[r²SCAN+rVV10//rev-vdW-DF2] CH₃CH(CH₃)OH on N(CH₃)₂-precovered Mo(110) (4.5 N(CH₃)₂/nm²), A = 1.12 nm² (remark: the same calculation in rev-vdW-DF2 missed its lab check on clean surfaces): adsorption energy E_ads (negative = bound) = -0.37 eV
[RPBE//rev-vdW-DF2] Al(CH₃)₃ adsorbed on the mixed aluminum/cobalt-terminated (110) face of CoAl already covered with 3.3 CH₂CHCH₂ species per square nanometer, A = 0.91 nm² (remark: the same calculation in rev-vdW-DF2 missed its lab check on clean surfaces): adsorption energy E_ads (negative = bound) = 0.78 eV
[r²SCAN+rVV10] pyridine adsorbed on bare amorphous Al2O3, molecular adsorption, coverage 0.90 nm⁻² (remark: not checked against measurements; one small patch, and a learned potential made the glass; a bond of the surface opens): adsorption energy (negative if bound) = -1.82 eV
[r²SCAN+rVV10//rev-vdW-DF2] SiH₂Cl₂ adsorbate on the Si-terminated (111) surface of CoSi₂ precovered with 4.0 C₅H₅ per nm², A = 1.49 nm² (remark: the same calculation in rev-vdW-DF2 missed its lab check on clean surfaces; the layer has a lower arrangement that the search missed): adsorption energy E_ads (negative = bound) = -0.45 eV
[r²SCAN+rVV10//rev-vdW-DF2] (CH3)3CNH2 adsorbed on Ru(0001) precovered with 7.9 NH per nm², 1.02 nm² cell (remark: the same calculation in rev-vdW-DF2 missed its lab check on clean surfaces; the layer rearranges into a higher form than its reference, and a lower one may exist): adsorption energy E_ads (negative = bound) = -1.12 eV, ΔΔE_ads vs. clean surface (positive = weaker binding) = 0.53 eV
[rev-vdW-DF2//r²SCAN+rVV10] OH on GaN(0001) where there are three F to every four outermost Ga atoms, molecular adsorption, coverage 0.95 nm⁻² (remark: not checked against measurements; a self-trapped state could be lower; the gap nearly closes, so it's sensitive to the cell and method; the slab has an unscreened polarization field; a bond of the surface opens): adsorption energy (negative if bound) = -2.34 eV
[rev-vdW-DF2] CH₃CH(CH₃)NCHCHNC(CH₂)CH₃ adsorbed on the (010) surface of NiSi with mixed Ni/Si termination (lattice parameters b < a < c) (remark: this method missed its lab check): adsorption energy E_ads (negative = bound) = -4.18 eV, formation energy (gas-phase references: CH₄, NH₃, H₂) = 5.44 eV
[r²SCAN+rVV10//rev-vdW-DF2] Rh(CH₂CHCH₂)(CO)₂ adsorbed on the Rh(100) surface (remark: the same calculation in rev-vdW-DF2 missed its lab check): adsorption energy E_ads (negative = bound) = -4.36 eV, E_form using solid Rh and CH₄, H₂O and H₂ gases as references = 4.25 eV
[ωB97M-V//r²SCAN+rVV10] O3 adsorbed on bare Ge(111), with adatoms and rest atoms (2×2), coverage 0.60 per nm², intact (remark: the same calculation in r2SCAN+rVV10 missed its lab check; at best metastable, as a reacted form is lower in r2SCAN+rVV10; a bond of the surface opens): adsorption energy (negative if bound) = -3.47 eV
[CCSD(T)-corrected RPA+rSE//r²SCAN+rVV10] Mo(CO)₆ on the siloxane-terminated α-quartz SiO₂(0001) surface, molecular adsorption, coverage 0.70 nm⁻² (remark: not checked against measurements): adsorption energy (negative if bound) = -0.33 eV
[ωB97M-V//r²SCAN+rVV10] adsorbed CH₄ on fluorinated bixbyite-phase Y₂O₃(111) with an F density of 9.3 nm⁻², molecular adsorption, coverage 0.52 nm⁻² (remark: not checked against measurements; one of several forms of this termination): adsorption energy (negative if bound) = -0.20 eV
[HSE06-D3//r²SCAN+rVV10] acetic acid adsorbed on bare tetragonal SrTiO3(001), TiO2-ended, molecular adsorption, coverage 0.83 nm⁻² (remark: the real surface's reconstruction is left out; at best metastable, as a reacted form is lower in r2SCAN+rVV10): adsorption energy (negative if bound) = -1.37 eV